Relaxed structures from a DFT study of interstitial Li at the B core of the 30° Shockley partial in BAs (F-43m)

They can include metastable forms and reference structures, such as a clean host or a free molecule. Learned potentials proposed many of the starting structures, and made any amorphous part.

The defect in the dipole's cell (As288B288Li, charge +1), relaxed in r2SCAN:
577
Lattice="18.0959 -16.6167 0.8433 17.1672 16.6167 -0.6945 0 0 13.5337" pbc="T T T"
As 10.555 7.945 -0.267
B 12.53 8.63 -0.169
B 24.257 8.636 -0.212
B 14.578 3.103 -0.058
As 14.527 5.175 -0.114
As 20.396 5.177 -0.094
B 16.483 5.863 -0.092
B 22.334 5.875 -0.138
As 16.465 7.935 -0.105
As 22.317 7.936 -0.147
B 18.42 8.622 -0.1
As 12.548 10.713 -0.147
As 18.426 10.693 -0.077
B 14.525 11.394 -0.085
B 20.377 11.38 -0.096
As 18.507 2.411 -0.021
B 20.441 3.109 -0.048
As 14.575 13.469 -0.016
As 20.403 13.451 -0.041
B 16.549 14.165 0.008
As 16.662 -0.354 0.086
B 12.8 0.331 0.076
B 18.592 0.34 0.065
B 22.653 -2.415 0.223
As 10.906 -0.388 0.151
B 10.94 -2.473 0.255
As 24.709 -5.86 0.379
B 9.052 -5.304 0.401
As 9.053 -3.284 0.397
As 26.688 -3.027 0.424
As 7.09 -5.938 0.498
B 26.684 -5.141 0.47
B 5.176 -2.477 0.608
As 5.227 -0.375 0.742
B 28.717 -2.399 0.777
B 3.344 0.35 0.828
As 34.777 -0.357 0.972
B 32.86 0.354 1.02
As 3.548 2.433 1.007
B 5.553 3.109 1.082
As 28.905 -0.329 1.184
As 5.596 5.187 1.157
B 29.13 3.196 1.3
As 29.146 5.244 1.325
B 7.581 5.851 1.319
B 25.249 5.912 1.446
B 9.567 8.655 1.39
As 9.649 2.362 1.498
As 27.192 2.565 1.52
As 11.565 5.167 1.495
As 23.319 5.195 1.54
As 13.518 7.941 1.54
As 25.239 7.961 1.451
As 21.43 2.419 1.644
B 11.608 3.088 1.563
B 23.355 3.128 1.585
As 17.469 5.172 1.609
B 13.53 5.863 1.557
B 19.416 5.863 1.599
As 19.395 7.93 1.587
B 15.483 8.627 1.583
B 21.342 8.619 1.557
As 15.496 10.702 1.608
As 21.341 10.681 1.576
B 17.459 11.391 1.626
As 8.095 -0.566 1.746
B 21.529 0.348 1.729
As 15.575 2.41 1.66
B 17.519 3.103 1.658
As 17.5 13.464 1.688
B 19.458 14.16 1.678
B 17.754 -13.474 1.845
As 13.748 -0.363 1.802
As 19.597 -0.352 1.759
As 25.386 -0.31 1.765
B 9.905 0.311 1.809
B 15.678 0.34 1.769
As 15.797 -14.173 1.855
As 17.801 -11.402 1.907
B 19.763 -10.714 1.924
As 19.78 -8.639 1.949
B 15.868 -7.944 1.945
As 15.852 -5.877 1.933
B 17.798 -5.186 1.922
As 11.914 -3.145 1.949
As 17.751 -3.116 1.872
B 13.839 -2.434 1.885
B 19.696 -2.423 1.869
B 13.921 -10.694 1.959
As 13.923 -8.633 1.976
B 21.745 -7.953 1.991
As 21.737 -5.875 1.973
B 11.946 -5.212 1.99
B 23.701 -5.179 2.036
As 23.664 -3.1 1.966
B 25.621 -2.372 2.026
As 25.695 -8.666 2.139
B 10.024 -7.981 2.078
As 10.016 -5.931 2.085
B 8.069 -2.572 2.079
As 27.679 -5.862 2.209
B 6.118 -5.256 2.214
B 27.169 0.573 2.183
As 6.13 -3.204 2.251
B 29.667 -5.205 2.378
B 6.347 0.314 2.411
As 29.713 -3.128 2.458
B 31.713 -2.444 2.528
As 2.385 -0.363 2.502
B 0.467 0.349 2.551
As 31.914 -0.358 2.701
B 30.043 0.359 2.802
As 6.556 2.383 2.768
As 30.09 2.46 2.934
B 28.17 5.924 3.038
B 8.578 3.025 3.093
As 8.579 5.135 3.057
As 26.206 5.298 3.137
As 10.555 7.947 3.117
B 26.194 3.294 3.162
B 10.555 5.849 3.151
B 22.341 5.873 3.245
As 22.32 7.935 3.235
B 12.529 8.632 3.217
B 24.265 8.626 3.172
As 12.546 10.716 3.242
As 12.62 2.399 3.304
As 24.317 2.459 3.281
B 14.573 3.1 3.328
B 20.448 3.107 3.335
As 14.525 5.173 3.27
As 20.401 5.175 3.289
B 16.481 5.862 3.291
As 16.465 7.935 3.278
B 18.42 8.623 3.283
As 18.428 10.695 3.305
B 14.522 11.396 3.303
B 20.383 11.383 3.286
As 20.417 13.456 3.339
B 18.613 0.341 3.444
B 24.355 0.373 3.397
As 18.513 2.412 3.361
As 14.568 13.472 3.376
B 16.541 14.165 3.398
As 18.705 -14.177 3.525
B 20.681 -13.479 3.55
As 16.68 -0.353 3.466
As 22.472 -0.34 3.458
B 12.741 0.33 3.481
B 14.857 -13.462 3.576
As 14.885 -11.393 3.63
As 20.735 -11.406 3.617
B 16.835 -10.706 3.61
As 16.844 -8.636 3.633
B 18.798 -7.948 3.636
As 18.784 -5.876 3.623
B 14.87 -5.191 3.625
B 20.739 -5.188 3.645
As 14.827 -3.123 3.579
As 20.693 -3.116 3.587
B 10.926 -2.461 3.643
B 16.763 -2.425 3.552
B 22.64 -2.41 3.61
As 10.809 -0.396 3.556
B 22.711 -10.726 3.679
As 11.005 -8.648 3.745
As 22.733 -8.643 3.7
B 12.946 -7.95 3.68
As 12.932 -5.889 3.671
B 24.708 -7.956 3.796
As 24.713 -5.86 3.762
B 9.027 -5.24 3.791
As 9.015 -3.173 3.789
As 26.704 -3.039 3.802
As 7.089 -5.934 3.882
B 26.69 -5.145 3.852
B 5.206 -2.48 3.988
B 27.23 0.564 4.005
B 28.738 -2.397 4.137
As 5.342 -0.394 4.1
B 3.415 0.34 4.182
As 34.754 -0.357 4.383
As 28.987 -0.322 4.425
B 32.833 0.352 4.436
As 3.561 2.426 4.382
B 5.559 3.102 4.455
As 5.6 5.185 4.534
B 29.134 3.196 4.649
As 27.215 2.513 4.725
As 29.147 5.241 4.698
B 7.584 5.85 4.701
B 9.567 8.657 4.775
As 9.623 2.352 4.888
B 11.596 3.079 4.949
As 11.559 5.161 4.88
As 23.316 5.197 4.933
B 13.527 5.858 4.941
B 25.247 5.918 4.859
As 13.517 7.937 4.923
As 25.238 7.964 4.855
B 21.34 8.617 4.939
As 25.524 -0.284 5.01
As 15.578 2.41 5.04
As 21.426 2.42 5.037
B 17.52 3.103 5.039
B 23.348 3.132 4.976
As 17.47 5.173 4.991
B 19.416 5.863 4.98
As 19.395 7.93 4.969
B 15.483 8.624 4.966
As 15.498 10.699 4.99
As 21.338 10.678 4.961
B 17.461 11.389 5.008
B 15.688 0.34 5.138
B 21.51 0.348 5.136
As 17.505 13.462 5.067
B 19.464 14.159 5.056
As 15.791 -14.173 5.248
B 17.75 -13.473 5.235
As 13.765 -0.363 5.166
As 19.587 -0.352 5.162
B 9.797 0.298 5.246
As 17.799 -11.402 5.292
B 13.92 -10.694 5.338
B 19.761 -10.712 5.309
As 19.78 -8.637 5.333
B 15.868 -7.944 5.329
As 15.851 -5.877 5.318
B 17.797 -5.186 5.306
As 11.918 -3.146 5.325
As 17.75 -3.116 5.258
As 23.679 -3.085 5.342
B 13.842 -2.434 5.263
B 19.693 -2.423 5.256
As 13.923 -8.633 5.36
B 21.746 -7.949 5.375
As 10.018 -5.934 5.449
As 21.741 -5.87 5.356
B 11.948 -5.212 5.368
B 23.707 -5.17 5.416
B 25.645 -2.349 5.384
As 25.696 -8.666 5.522
B 10.023 -7.981 5.451
B 8.043 -2.565 5.546
As 27.676 -5.858 5.595
B 6.112 -5.262 5.601
As 6.116 -3.213 5.65
B 29.659 -5.192 5.766
As 29.696 -3.107 5.848
B 31.693 -2.436 5.919
As 8.035 -0.561 5.911
As 2.417 -0.364 5.863
B 0.5 0.349 5.916
B 6.233 0.332 5.851
As 31.809 -0.344 6.112
B 29.86 0.385 6.203
As 6.53 2.394 6.162
As 30.036 2.466 6.319
As 8.574 5.136 6.443
B 28.174 5.911 6.418
B 8.568 3.031 6.481
B 26.265 3.118 6.511
As 26.242 5.202 6.509
B 10.553 5.849 6.535
As 10.555 7.946 6.5
B 22.333 5.876 6.628
As 22.316 7.937 6.619
B 12.53 8.631 6.598
B 24.256 8.638 6.555
As 12.548 10.715 6.619
B 24.508 0.382 6.732
As 12.629 2.4 6.684
As 18.506 2.411 6.745
As 24.345 2.441 6.651
B 14.578 3.103 6.709
B 20.44 3.109 6.718
As 14.527 5.175 6.653
As 20.395 5.177 6.673
B 16.483 5.863 6.675
As 16.465 7.935 6.662
B 18.42 8.622 6.667
As 18.426 10.693 6.69
B 14.524 11.395 6.682
B 20.377 11.38 6.671
As 14.574 13.47 6.75
As 20.403 13.451 6.726
As 22.555 -0.34 6.816
B 12.8 0.331 6.843
B 18.59 0.34 6.831
B 16.548 14.165 6.775
As 18.716 -14.177 6.904
B 20.689 -13.481 6.928
B 16.757 -2.425 6.936
As 10.906 -0.388 6.918
As 16.661 -0.354 6.853
B 14.829 -13.469 6.962
As 14.875 -11.398 7.014
As 20.738 -11.407 6.997
B 16.829 -10.709 6.994
As 16.843 -8.637 7.016
B 18.798 -7.948 7.02
As 18.786 -5.875 7.006
B 14.865 -5.191 7.009
B 20.742 -5.185 7.027
As 14.822 -3.122 6.963
As 20.7 -3.111 6.968
B 10.94 -2.473 7.022
B 22.653 -2.41 6.988
B 22.714 -10.729 7.06
As 10.999 -8.649 7.128
As 22.735 -8.644 7.082
B 12.942 -7.953 7.064
As 12.926 -5.89 7.055
As 24.711 -5.858 7.145
B 24.708 -7.956 7.179
B 9.052 -5.304 7.168
B 26.683 -5.136 7.237
As 9.053 -3.284 7.163
As 26.688 -3.023 7.187
As 7.09 -5.937 7.265
B 5.176 -2.477 7.375
B 28.708 -2.379 7.541
As 5.227 -0.375 7.509
B 3.344 0.35 7.595
As 34.776 -0.357 7.739
B 32.86 0.353 7.785
As 3.548 2.433 7.774
B 5.553 3.109 7.849
As 28.855 -0.299 7.924
As 5.596 5.187 7.923
B 29.116 3.187 8.061
As 29.141 5.236 8.089
B 7.582 5.851 8.086
As 27.183 2.522 8.248
B 25.248 5.914 8.207
As 25.238 7.962 8.216
B 9.567 8.655 8.156
As 9.649 2.362 8.265
B 11.609 3.088 8.33
B 23.353 3.13 8.343
As 11.565 5.167 8.261
As 23.318 5.196 8.305
B 13.53 5.863 8.324
As 13.518 7.941 8.306
B 15.483 8.627 8.35
B 21.342 8.619 8.324
As 21.341 10.681 8.343
As 15.575 2.41 8.427
As 21.429 2.42 8.409
B 17.518 3.103 8.425
As 17.469 5.173 8.376
B 19.416 5.863 8.365
As 19.395 7.93 8.354
As 15.496 10.702 8.375
B 17.459 11.39 8.393
B 19.458 14.16 8.445
As 8.095 -0.566 8.513
As 19.595 -0.352 8.524
As 25.398 -0.298 8.505
B 15.678 0.34 8.536
B 21.525 0.349 8.488
As 17.5 13.464 8.454
As 15.797 -14.173 8.62
B 17.754 -13.474 8.611
As 17.751 -3.116 8.638
B 19.695 -2.423 8.634
As 13.748 -0.363 8.569
B 9.905 0.311 8.576
As 17.8 -11.402 8.673
B 13.916 -10.697 8.724
B 19.763 -10.714 8.69
As 13.921 -8.636 8.743
As 19.78 -8.639 8.715
B 15.867 -7.945 8.712
As 15.851 -5.878 8.7
As 21.737 -5.875 8.739
B 17.797 -5.186 8.688
As 11.914 -3.145 8.716
As 23.665 -3.098 8.729
B 13.839 -2.434 8.652
B 10.023 -7.98 8.844
B 21.745 -7.953 8.758
B 11.946 -5.212 8.757
B 23.7 -5.178 8.801
B 8.07 -2.572 8.846
B 25.617 -2.362 8.784
As 25.695 -8.666 8.905
As 10.016 -5.931 8.852
B 27.166 0.569 8.933
As 27.679 -5.861 8.973
B 6.118 -5.256 8.981
As 6.13 -3.204 9.018
B 29.665 -5.2 9.143
As 29.708 -3.119 9.215
B 6.347 0.314 9.178
B 31.711 -2.443 9.293
As 2.385 -0.363 9.269
B 0.468 0.349 9.317
As 31.909 -0.357 9.462
B 30.033 0.354 9.538
As 6.556 2.383 9.534
As 30.089 2.457 9.689
As 8.579 5.135 9.824
B 28.169 5.924 9.801
B 8.578 3.025 9.86
B 26.193 3.293 9.886
As 26.206 5.297 9.895
B 10.555 5.849 9.917
As 10.555 7.947 9.884
B 24.265 8.626 9.938
As 24.316 2.462 10.038
As 14.525 5.173 10.037
B 22.341 5.873 10.01
As 16.465 7.935 10.045
As 22.32 7.935 10.002
B 12.529 8.633 9.983
B 18.42 8.623 10.05
As 12.545 10.717 10.005
B 24.341 0.376 10.123
As 12.62 2.399 10.071
As 18.513 2.412 10.128
B 14.573 3.1 10.095
B 20.448 3.107 10.1
As 20.401 5.176 10.056
B 16.481 5.862 10.058
As 18.428 10.695 10.072
B 14.521 11.396 10.07
B 20.383 11.383 10.053
As 14.568 13.472 10.14
As 20.417 13.456 10.106
As 16.68 -0.353 10.232
As 22.463 -0.342 10.217
B 12.741 0.33 10.247
B 18.613 0.341 10.21
B 16.541 14.165 10.164
As 18.705 -14.178 10.291
B 14.855 -13.462 10.34
B 20.68 -13.479 10.316
As 14.827 -3.123 10.346
B 16.763 -2.425 10.318
As 10.809 -0.396 10.323
As 14.884 -11.394 10.394
As 20.734 -11.406 10.383
B 16.834 -10.706 10.375
B 22.711 -10.727 10.445
As 16.844 -8.636 10.399
B 12.946 -7.951 10.446
B 18.798 -7.948 10.403
As 12.932 -5.889 10.437
As 18.784 -5.877 10.39
B 14.87 -5.191 10.392
B 20.738 -5.189 10.411
As 20.691 -3.117 10.353
B 10.926 -2.461 10.41
B 22.638 -2.412 10.373
As 11.005 -8.649 10.511
As 22.733 -8.644 10.466
As 24.712 -5.862 10.527
B 24.707 -7.958 10.562
As 7.089 -5.934 10.649
B 9.027 -5.24 10.557
B 26.689 -5.149 10.617
As 9.015 -3.173 10.556
As 26.702 -3.045 10.56
B 5.206 -2.48 10.755
B 27.229 0.564 10.757
B 28.734 -2.405 10.902
As 5.342 -0.394 10.867
B 3.415 0.34 10.949
As 34.753 -0.357 11.148
As 3.561 2.426 11.149
As 28.996 -0.332 11.173
B 32.832 0.352 11.196
B 5.559 3.102 11.221
As 5.6 5.184 11.301
B 29.148 3.202 11.406
As 27.221 2.55 11.453
As 29.151 5.247 11.461
B 7.584 5.849 11.468
B 9.567 8.656 11.542
As 11.559 5.161 11.646
B 25.248 5.916 11.62
As 25.239 7.963 11.62
As 25.465 -0.322 11.735
As 9.623 2.352 11.655
B 11.596 3.079 11.716
B 23.35 3.131 11.736
As 23.317 5.197 11.699
B 13.527 5.858 11.708
B 19.416 5.863 11.747
As 13.517 7.937 11.689
As 19.395 7.93 11.736
B 15.483 8.624 11.733
B 21.341 8.617 11.706
As 21.338 10.678 11.728
As 15.578 2.41 11.808
As 21.426 2.42 11.803
B 17.521 3.103 11.806
As 17.47 5.173 11.758
As 15.498 10.699 11.757
B 17.461 11.389 11.774
As 17.505 13.462 11.834
B 19.464 14.159 11.823
As 13.765 -0.363 11.933
As 19.586 -0.352 11.929
B 15.688 0.34 11.905
B 21.51 0.348 11.9
As 15.79 -14.173 12.011
B 17.75 -13.474 12.001
As 17.75 -3.116 12.024
B 13.842 -2.434 12.03
B 19.693 -2.423 12.022
B 9.797 0.298 12.013
As 17.798 -11.402 12.058
B 13.924 -10.692 12.103
B 19.761 -10.712 12.076
As 13.924 -8.632 12.126
As 19.779 -8.638 12.1
B 21.745 -7.952 12.142
B 15.869 -7.943 12.096
As 15.851 -5.877 12.085
As 21.738 -5.873 12.123
B 11.948 -5.213 12.135
B 17.797 -5.186 12.073
As 11.918 -3.146 12.092
As 23.669 -3.097 12.108
B 25.635 -2.373 12.146
B 10.024 -7.982 12.217
As 10.018 -5.934 12.216
B 23.704 -5.178 12.182
As 25.696 -8.667 12.288
B 8.043 -2.565 12.313
As 27.676 -5.86 12.36
B 6.113 -5.262 12.368
As 6.116 -3.213 12.417
B 29.66 -5.196 12.532
As 29.699 -3.112 12.611
As 2.416 -0.364 12.63
B 6.233 0.332 12.618
B 31.694 -2.438 12.685
As 8.035 -0.562 12.678
B 0.499 0.349 12.682
As 31.817 -0.346 12.876
As 6.53 2.394 12.929
B 29.869 0.382 12.963
As 30.039 2.471 13.084
B 8.568 3.03 13.248
As 8.574 5.136 13.21
B 28.179 5.912 13.184
Li 27.103 0.718 13.273
B 26.266 3.132 13.283
As 26.244 5.212 13.275
B 10.553 5.848 13.301
As 24.341 2.444 13.419
B 24.495 0.375 13.503
As 12.629 2.4 13.451
As 22.546 -0.345 13.585
As 18.715 -14.177 13.671
B 14.834 -13.468 13.728
B 20.689 -13.481 13.694
As 14.822 -3.122 13.73
As 20.698 -3.113 13.736
B 16.757 -2.425 13.703
As 14.876 -11.396 13.78
As 20.738 -11.407 13.764
B 16.83 -10.709 13.76
B 22.714 -10.73 13.827
As 16.843 -8.637 13.783
As 22.734 -8.645 13.849
B 12.944 -7.953 13.83
B 18.798 -7.948 13.787
As 12.926 -5.89 13.821
As 18.786 -5.876 13.773
B 14.866 -5.191 13.776
B 20.742 -5.186 13.794
As 11 -8.648 13.895
B 24.708 -7.958 13.946
